First-principles data

We ran SevenNet-l3i5 (machine-learned potential) on Zr5RuN5 (C2/m) (uniaxial strain ∥ [100]: +1.5%) and found that its strain energy per atom is 2.043 meV atom⁻¹ and its σ (uniaxial, tension positive) is 3.254 GPa.

When MnIr (P4/mmm) (+1.5% isotropic strain within the (001) plane) is calculated with BEEF-vdW, the mean in-plane stress σ_∥ (positive = tensile) is 4.166 GPa.

When MgPbSSe (R3m) is calculated with PET-OMat-S (machine-learned potential), the Voigt–Reuss–Hill shear modulus is 29.29 GPa, the Young's modulus (Voigt–Reuss–Hill average) is 74.76 GPa, the C11 is 88.04 GPa, the C12 is 36.15 GPa, the C13 is 39.03 GPa and the C33 is 97.34 GPa.

We ran rVV10 on C6H8As2O4S (P21/m) (remark: doubtful: two programs disagree under rVV10) and found that its electron band mass is 3.02 m₀.